SnLi₂GeS₄ (I-42m) was studied in DFT-r2SCAN, where its CB to CB+1 separation ΔE at the CBM k-point equals 0.68 eV, its smallest energy separation to the next band among states near the valence band maximum equals 0.29 eV, its hole effective mass in the lightest direction equals 0.66 m_0, its hole effective mass in the heaviest direction equals 0.73 m_0, its depth of the highest opposite-spin valence state below the valence band maximum equals 0.00 eV and its VB1–VB2 splitting at the VBM equals 0.50 eV.
PbSc2Se4 (Pnma) was studied in r2SCAN+rVV10, where its CB to CB+1 separation ΔE at the CBM k-point equals 0.00 eV, its smallest energy separation to the next band among states near the valence band maximum equals 0.00 eV, its hole effective mass in the lightest direction equals 0.61 m_0, its hole effective mass in the heaviest direction equals 1.84 m_0, its depth of the highest opposite-spin valence state below the valence band maximum equals 0.00 eV and its VB1–VB2 splitting at the VBM equals 0.17 eV.
Within r2SCAN+rVV10, TiSnO4 (Cmmm) is found to have a CB to CB+1 separation ΔE at the CBM k-point of 1.17 eV, a smallest energy separation to the next band among states near the valence band maximum of 0.54 eV, a hole effective mass in the lightest direction of 1.54 m_0, a hole effective mass in the heaviest direction of 2.07 m_0, a depth of the highest opposite-spin valence state below the valence band maximum of 0.00 eV and a VB1–VB2 splitting at the VBM of 0.70 eV.
Zn₂SeS (P-4m2) was studied in r2SCAN+rVV10, where its CB to CB+1 separation ΔE at the CBM k-point equals 1.25 eV, its smallest energy separation to the next band among states near the valence band maximum equals 0.00 eV, its hole effective mass in the lightest direction equals 0.62 m_0, its hole effective mass in the heaviest direction equals 0.72 m_0, its depth of the highest opposite-spin valence state below the valence band maximum equals 0.00 eV and its VB1–VB2 splitting at the VBM equals 0.00 eV.
Within DFT-r2SCAN, Be₂GeSiN₄ (I-4) is found to have a CB to CB+1 separation ΔE at the CBM k-point of 0.00 eV, a smallest energy separation to the next band among states near the valence band maximum of 0.00 eV, a hole effective mass in the lightest direction of 0.87 m_0, a hole effective mass in the heaviest direction of 1.09 m_0, a depth of the highest opposite-spin valence state below the valence band maximum of 0.00 eV and a VB1–VB2 splitting at the VBM of 0.00 eV.
Within DFT-r2SCAN, HfZnN₂ (P3m1) is found to have a CB to CB+1 separation ΔE at the CBM k-point of 2.07 eV, a smallest energy separation to the next band among states near the valence band maximum of 0.00 eV, a hole effective mass in the lightest direction of 0.44 m_0, a hole effective mass in the heaviest direction of 1.61 m_0, a depth of the highest opposite-spin valence state below the valence band maximum of 0.00 eV and a VB1–VB2 splitting at the VBM of 0.00 eV.
K₃I₂Br (P-3m1) was studied in DFT-r2SCAN, where its CB to CB+1 separation ΔE at the CBM k-point equals 1.49 eV, its smallest energy separation to the next band among states near the valence band maximum equals 0.00 eV, its hole effective mass in the lightest direction equals 1.91 m_0, its hole effective mass in the heaviest direction equals 39.19 m_0, its depth of the highest opposite-spin valence state below the valence band maximum equals 0.00 eV and its VB1–VB2 splitting at the VBM equals 0.00 eV.
Within r2SCAN+rVV10, SnZrF₆ (Cmme) is found to have a CB to CB+1 separation ΔE at the CBM k-point of 0.12 eV, a smallest energy separation to the next band among states near the valence band maximum of 0.28 eV, a hole effective mass in the lightest direction of 1.07 m_0, a hole effective mass in the heaviest direction of 8.97 m_0, a depth of the highest opposite-spin valence state below the valence band maximum of 0.00 eV and a VB1–VB2 splitting at the VBM of 0.79 eV.